DFT results

transition-state theory on rev-vdW-DF2//r²SCAN+rVV10 gives the reaction [C8H17O3P]H* + RuO4 → [C8H17O3P]RuO3(OH)* at a full inhibitor layer of octylphosphonic acid (bound by OctPO3H2 → PC8H18O3* + ½ H2; 5.4 per nm²), less one molecule per cell, on bare Cu(111) (1.48 nm² cell, gas at 10 Pa) (remark: not checked against measurements; from a constrained structure, not a true saddle; the rate leaves out the wait in a deeper state, so may be far too fast; the reference layer relaxed to a lower form; the top may be a constrained point on the way into the layer; with estimated vibrations) an Arrhenius activation energy of the surface reaction starting from the adsorbed state at 250 °C of 0.55 eV, a log10 k_fwd (k_fwd in s⁻¹, adsorbed reactant) at 250 °C of 6.8, a log10 of the reverse rate constant in s⁻¹ at 250 °C of -2.5 and a log10 of the reaction probability at 250 °C of -5.4.

r²SCAN+rVV10 predicts that the reaction C2H5S* + H2 → C2H6S + H* at a full inhibitor layer of diethyl sulfide (bound by Et2S → C2H5S* + C2H5*; 2.7 per nm²) on W(110) (clean surface) (1.48 nm² of surface per supercell) (remark: the reference surface relaxed to a lower form; the saddle covers only an earlier part of the step) has a H–S separation at the saddle point for the bond that forms of 2.87 angstrom, a transition-state distance of the cleaved H-H bond of 0.76 angstrom, a S-W interatomic distance at the TS geometry (min. of 3 bonds broken in the reaction) of 2.41 angstrom, a longest sulfur–tungsten distance in the transition state among the 3 such bonds broken in the reaction of 2.47 angstrom, a lower limit on the imaginary-mode wavenumber at the TS of 340 cm^-1 and a ZPE contribution to the energy of the transition state measured from the separated reactants of 0.08 eV.

r²SCAN+rVV10 gives dimethylbis(methylcyclopentadienyl)hafnium adsorbed on TiN(111) capped by 1 ML O in the next-layer N positions, with one in three O bearing H (1.62 nm² of surface per supercell) a closest C···H contact, C of the molecule to H of the surface of 2.14 angstrom and a net QTAIM (Bader) charge of the adsorbed species of 0.09 e.

optB88-vdW//r²SCAN+rVV10 predicts that MoO2Cl2 adsorbed on a full inhibitor layer of aniline (bound by aniline → C6H6N* + ½ H2; 3.4 per nm²), less one molecule per cell, on bare WC(0001), ending in W (0.88 nm² cell) (remark: not checked against measurements; the layer has a lower form) has an E_ads of the molecule (negative = bound) of -4.38 eV.

r²SCAN+rVV10 gives the reaction O-H* + HfCl4 → O-HfCl3* + HCl at a full inhibitor layer of phenylphosphonic acid (bound by PhPO3H2 + OH* → PC6H5O3* + H* + H2O; 3.3 per nm²), less one molecule per cell, on amorphous HfO2 with 6.7 OH/nm² (1.19 nm² of surface per supercell) (remark: not checked against measurements; from a constrained structure, not a true saddle; one patch of a glass that a learned potential made; the true top may be higher) a saddle-point energy relative to the isolated reactants of -0.34 eV, a reaction barrier from the adsorbed state of 1.20 eV and a ΔETS, inhibited minus uninhibited surface, each at its best site of 1.30 eV.

HSE06-D3(BJ)//r²SCAN+rVV10 gives the reaction [C6H5N]H* + MoO2(acac)2 → [C6H5N]MoO2(acac)* + Hacac (MoO2(acac)2 = bis(acetylacetonato)dioxomolybdenum) at a full inhibitor layer of aniline (bound by aniline + OH* → C6H6N* + H2O; 4.5 per nm²), less one molecule per cell, on amorphous Al2O3 with 7.2 OH per nm² (1.11 nm² cell) (remark: not checked against measurements; crowded by its periodic images; one patch of a glass that a learned potential made; the slab has a lower form) a reaction barrier from the adsorbed state of 1.84 eV.

r²SCAN+rVV10 gives the reaction OMe* + MoOCl4 → MoOCl4(OMe)* (bound by one of its O in the place of that OMe) on α-cristobalite SiO2(101) with 4.9 OCH3 per nm² (1.63 nm² cell) (remark: an unconfirmed saddle) a Mo–O separation at the saddle point for the bond that forms of 2.16 angstrom, an O–Si separation at the saddle point for the bond that forms of 2.10 angstrom, a dTS(O–Si) of the bond cleaved in the reaction of 1.79 angstrom and a lower limit on the imaginary-mode wavenumber at the TS of 100 cm^-1.

ωB97M-V//r²SCAN+rVV10 predicts that bis(cyclopentadienyl)ruthenium adsorbed on (2×1)-reconstructed Si0.5Ge0.5(100) with each dimer atom capped by one H (1.22 nm² of surface per supercell) (remark: not checked against measurements; one random arrangement of the alloy) has an E_ads of the molecule (negative = bound) of -0.68 eV.

r²SCAN+rVV10 gives the reaction C6H17N2Si* → CH2* + C5H15N2Si* at a full inhibitor layer of bis(dimethylamino)dimethylsilane (bound by SiMe2(NMe2)2 → SiC6H17N2* + ½ H2; 2.0 per nm²) on Mo(110) (clean surface) (1.54 nm² of surface per supercell) (remark: this method missed its lab check on layers' densities and losses; the products may lie far above their lowest places) a reaction energy to the adsorbed products of -0.36 eV.

rev-vdW-DF2//r²SCAN+rVV10 gives the reaction Mo(cht)(CO)2* + H2 → Mo(cht)(CO)(H2)* + CO on amorphous MoO3 with 4.1 OH per nm² (a model of molybdenum's native oxide), carrying the product of Mo(cht)(CO)3 → Mo(cht)(CO)2* + CO (1.46 nm² cell) (remark: not checked against measurements; one patch of a glass that a learned potential made; the precursor's own reaction is doubtful) an energy of the separated products relative to the separated reactants of 1.03 eV.

rev-vdW-DF2//r²SCAN+rVV10 predicts that the reaction O-H* + Ru(acac)3 → O-Ru(acac)2* + Hacac (Ru(acac)3 = tris(acetylacetonato)ruthenium) on m-ZrO2(-111) hydroxylated with 4.5 bridging OH nm⁻² (1.33 nm² of surface per supercell) (remark: not checked against measurements) has a ΔEr for forming the adsorbed products from the non-interacting reactants of -1.08 eV, an energy of the separated products relative to the separated reactants of 0.52 eV, a reaction energy from the separated reactants to the separated products, with the surface annealed of -0.73 eV and an energy required to desorb the gaseous product of 1.60 eV.

transition-state theory on optB88-vdW//r²SCAN+rVV10 gives bis(acetylacetonato)dicarbonylruthenium adsorbed on a full inhibitor layer of butanethiol (bound by BuSH → C4H9S* + ½ H2; 5.7 per nm²) on bare Ru(0001) (1.57 nm² cell) (remark: not checked against measurements; with estimated vibrations) a log10(k_des/s⁻¹) for molecular desorption at 150 °C of 10.3, a log10(k_des/s⁻¹) for molecular desorption at 250 °C of 11.9 and a log10(k_des/s⁻¹) for molecular desorption at 350 °C of 13.0.

ωB97M-V//r²SCAN+rVV10 predicts that the reaction N-H* + Hf(NMe2)4 → N-Hf(NMe2)3* + HNMe2 (Hf(NMe2)4 = tetrakis(dimethylamido)hafnium) at a full inhibitor layer of octylphosphonic acid (bound by OctPO3H2 + NH2* → PC8H18O3* + NH3; 4.3 per nm²) on a-Si3N4 surface bearing 4.3 NH2 groups and 4.3 NH groups per nm² (1.16 nm² of surface per supercell) (remark: not checked against measurements; from a constrained structure, not a true saddle; its edge-sharing tetrahedra may be unusually reactive; one patch of a glass that a learned potential made; other bonds change too; the slab has a lower form) has a saddle-point energy relative to the isolated reactants of 11.53 eV, a reaction barrier from the adsorbed state of 12.25 eV and a ΔETS, inhibited minus uninhibited surface, each at its best site of 12.52 eV.

r²SCAN+rVV10 gives MoCl5 adsorbed on OH- and H-passivated Si(100)-(2×1) with one of each on every dimer and the OH groups lined up on a single side of the row (1.18 nm² of surface per supercell) (remark: a lower, reacted state exists; includes a surface proton's move) a closest Mo···O contact, Mo of the molecule to O of the surface of 1.83 angstrom, a closest Cl···H contact, Cl of the molecule to H of the surface of 1.81 angstrom and a maximum Mo-Cl bond elongation upon adsorption of 14 %.

rev-vdW-DF2//r²SCAN+rVV10 gives the reaction C5H4N* + H2O → pyridine + OH* at a full inhibitor layer of pyridine (bound by pyridine → C5H4N* + ½ H2; 4.2 per nm²) on Pt(111) (clean surface) (1.67 nm² of surface per supercell) (remark: r2SCAN+rVV10 missed its lab check on layers' densities and losses) a reaction barrier from the adsorbed state of 1.66 eV, a saddle-point energy relative to the isolated reactants of 1.41 eV, a ΔEr for forming the adsorbed products from the non-interacting reactants of 0.96 eV, an energy of the separated products relative to the separated reactants of 1.46 eV and an energy required to desorb the gaseous product of 0.50 eV.